Computed values

DFT-HSE06 run on monoclinic HfO2 (P21/c), N on O's site next to Nb on Hf's site, in its lowest form at each charge (remark: not checked against measurements) finished: minimum principal component of the elastic dipole tensor for q = 0 (positive = expansive) = -5.7 eV, intermediate principal elastic dipole component, charge 0 (sign convention: positive = expansive) = -3.2 eV, P1 in the 0 charge state (elastic dipole principal values ordered P1 ≥ P2 ≥ P3, positive for dilatation of the crystal) = -1.7 eV
DFT-r2SCAN run on aluminium nitride (AlN), O-O pair (O_N–O_N), charge -2, C1 symmetry, atom: the defect's O with the longer distance to its nearest Al, with 3 Al as neighbours finished: on-site IFC along the stiffest principal axis (rest of the lattice fixed) = 32.3 eV/Å², on-site force constant along the intermediate principal axis (all other atoms fixed) = 20.0 eV/Å², on-site force constant along the softest direction (all other atoms fixed) = 8.00 eV/Å²
rev-vdW-DF2 run on reaction AlH3(N(CH3)3)* → AlH2(N(CH3)3)* + H* on Rh(111) precovered with 2.5 Me-amd per nm², 1.57 nm² cell, Me-amd: N,N'-dimethylacetamidinate (remark: this method missed its lab check on clean surfaces' barriers; it may split as it lands) finished: intrinsic activation energy of the surface step, from the adsorbed reactant = 0.09 eV
DD-PBE0 on HSE06 geometries run on diamond-cubic Ge (Fd-3m), Bi on Ge's site next to P on Ge's site, at the measured lattice, charge +1, spin 1/2, about Cs symmetry, nucleus: Ge with 4 Ge at 2.44 to 2.45 Å, 10.46 Å from the atom with the most spin, mean of 2 alike (remark: this charge is never the stable one) finished: Voronoi atomic spin population ρ = 0.011 electrons
rev-vdW-DF2 run on bilayer of GaSe-type Ga2SeTe (Te-Ga-Ga-Se from the bottom) on SnSe2 in AbC AccA stacking, sites lettered from the bottom, anions in capitals, strained to a common lattice (remark: not checked against measurements; rough, as the gap is nearly or fully closed) finished: absolute VBM position (referenced to the vacuum above) = -5.438 eV, vacuum-aligned CBM (top-side vacuum reference) = -5.438 eV
r2SCAN+rVV10 run on hydroxylated (101) face of α-cristobalite SiO2 with 4.9 OH nm⁻² present as single silanols, band of the O-H stretch of OH bonded to Si (one mode per cell) at the reacting site after the step Mg-O-H* + HfCl4 → Mg-O-HfCl3* + HCl (earlier: MgCp2 binds at O-H and loses Cp as CpH, then H2O replaces the grafted group's Cp with OH, releasing CpH), 1.6 nm² cell (remark: the product may have lower forms) finished: mean length of the bonds involved in the stretch = 0.960 Å, Cartesian interatomic force constant along the bond = 50.4 eV/Å²
rev-vdW-DF2 run on MoOCl3 on H/Mo(110) at an H precoverage of 10.7 atoms/nm², 1.12 nm² cell (remark: it may split as it lands) finished: shortest Mo(adsorbate)–Mo(surface) bond length = 2.39 Å, minimum adsorbate–surface Cl–Mo distance = 2.58 Å, minimum adsorbate–surface O–Mo distance = 2.08 Å, longest Mo-Cl bond length in the adsorbate = 2.57 Å, d(Mo–O) in the adsorbate = 2.07 Å
HSE06 ΔSCF on r2SCAN geometries run on amorphous InGaZnO_x (In/Ga/Zn molar ratio 3/2/1), Ga atom (neighbours O at 1.84, 1.87, 1.87 and 1.89 Å; nearest metal Ga at 3.15 Å; 1.72 Å from the defect) at an O vacancy (charge +2; the missing O was bonded to 1 In and 2 Ga; nearest metals Ga at 1.7 Å, In at 2.4 Å, Ga at 2.9 Å, Ga at 3.0 Å and In at 3.4 Å) (remark: not checked against measurements; a learned potential made the glass; includes a lasting rearrangement of the glass; without the cell's charged background, about 0.2 eV higher per unit of positive charge) finished: EB(Ga 2p) − ⟨EB(Ga 2p, defect-free film)⟩ = 0.27 eV
r2SCAN+rVV10 run on 6-cation-layer free-standing (001) slab of α-PbO2-structured SnO2 (Pbcn), indexed on a 4.7 × 5.7 × 5.2 Å cell, 2×1 cell, with 3 HF taken up on each face per 54 Å² cell (remark: not checked against measurements) finished: cation interlayer distance d_1,2, counted from the surface and averaged over the two sides of the slab = 2.640 Å, cation interlayer distance d_2,3, counted from the surface and averaged over the two sides of the slab = 2.613 Å, cation interlayer distance d_3,4, counted from the surface and averaged over the two sides of the slab = 2.617 Å
DFT-r2SCAN run on amorphous InGaZnO_x (In/Ga/Zn molar ratio 1/4/1), In atom (with a share of the trapped electrons; neighbours O at 2.12, 2.14 and 2.15 Å; nearest metal Ga at 2.72 Å; 3.57 Å from the defect) at interstitial H (charge -1; as a hydroxyl; nearest metals Ga at 2.5 Å, Ga at 2.5 Å, Ga at 2.7 Å, Ga at 2.9 Å and Zn at 2.9 Å) (remark: not checked against measurements; a learned potential made the glass; metals trap two of the electrons, and in HSE06 such forms are almost never as stable as charge +1; includes a lasting rearrangement of the glass; without the cell's charged background, about 0.2 eV higher per unit of positive charge; with the core hole its sign may differ) finished: In 1s binding energy shift in the initial-state approximation, relative to the In mean in the pristine film = -0.29 eV, In 1s binding energy shift without final-state effects, relative to the same atom in the absence of the defect = -0.81 eV
optB88-vdW//rev-vdW-DF2 run on HCO on Al-terminated NiAl(100) (remark: the same calculation in rev-vdW-DF2 missed its lab check) finished: formation energy E_f with respect to gaseous CH4, H2O and H2 = -0.35 eV
HSE06 at r2SCAN's lattice run on cubic Sc2O3 (Ia-3), Al on Sc's site next to N on O's site, charge +4, C1 symmetry, local vibrational mode: the highest of 6 found about its light atoms (remark: its lab check passed, but had no case like this) finished: mode frequency (harmonic) = 1330 cm⁻¹